At the DFT-r2SCAN level, potassium chromium sulfide (K2CrS2) (space group Immm, #71) shows a net magnetic moment of 0.00 μB/atom. At the DFT-r2SCAN level, Zr2Cu6P5 (space group I4/mmm) shows a net magnetic moment of 0.00 μB/atom. According to DFT-r2SCAN, MgBe4CN2 (space group R-3m, #166) has a net magnetic moment of 0.00 μB/atom. At the DFT-r2SCAN level, barium iridium germanide (BaIr4Ge4) (space group I4/m, #87) shows a net magnetic moment of 0.00 μB/atom. According to DFT-PBE, SrTa2O6 (space group Pbam) has a net magnetic moment of 0.00 μB/atom. According to DFT-r2SCAN, lithium tantalum cobalt hydride (LiTaCo2H6) (space group P4/mmm, #123) has a net magnetic moment of 0.00 μB/atom. According to DFT-PBE, cubic Hf3N4 (space group I-43d) has a net magnetic moment of 0.00 μB/atom. At the DFT-r2SCAN level, Th2Ni7 intermetallic (space group R-3m, #166) (remark: the magnetic order is undecided) shows a net magnetic moment of 0.08 μB/atom. At the r2SCAN+rVV10 level, potassium thallium mercury selenide (KTlHg3Se4) (space group C2/m, #12) shows a net magnetic moment of 0.00 μB/atom. At the DFT-r2SCAN level, Rb5Lu(O2)4 (space group I222, #23) shows a net magnetic moment of 0.00 μB/atom. At the DFT-r2SCAN level, YTl2 intermetallic (space group Imma, #74) shows a net magnetic moment of 0.00 μB/atom. At the DFT-r2SCAN level, La13Ni2Zn4 intermetallic (space group Immm, #71) shows a net magnetic moment of 0.00 μB/atom. According to r2SCAN+U, silver iron oxide (Ag3Fe4O8) (space group C2/m, #12) (remark: the magnetic order is undecided) has a net magnetic moment of 0.06 μB/atom. At the DFT-r2SCAN level, magnesium zinc phosphide (Mg2ZnP2) (space group Cmc21, #36) shows a net magnetic moment of 0.00 μB/atom. According to DFT-r2SCAN, rubidium barium cobalt hydride (RbBaCoH6) (space group F-43m, #216) has a net magnetic moment of 0.00 μB/atom. At the DFT-PBE level, scandium titanium hydride (ScTi3H6) (space group R-3m, #166) shows a net magnetic moment of 0.00 μB/atom. According to DFT-PBE, europium aluminum tantalum oxide (Eu2AlTaO6) (space group C2/m, #12) has a net magnetic moment of 1.40 μB/atom. According to DFT-r2SCAN, CuNiF6 (space group R-3) has a net magnetic moment of 0.12 μB/atom. At the DFT-r2SCAN level, Sr8YNi intermetallic (space group R-3m, #166) shows a net magnetic moment of 0.01 μB/atom. According to r2SCAN+rVV10, K2NaP (space group P63/mmc) has a net magnetic moment of 0.00 μB/atom. At the r2SCAN+rVV10 level, LuCuS2 (space group R-3m) shows a net magnetic moment of 0.00 μB/atom. At the DFT-PBE level, NdIrSi (space group P213) (remark: 4f moments left out) shows a net magnetic moment of 0.00 μB/atom. At the DFT-r2SCAN level, TaNiIr2 intermetallic (space group Pmma, #51) shows a net magnetic moment of 0.00 μB/atom. According to DFT-PBEsol, thulium indium boride (Tm6In2B) (space group Fm-3m, #225) (remark: 4f moments left out) has a net magnetic moment of 0.00 μB/atom.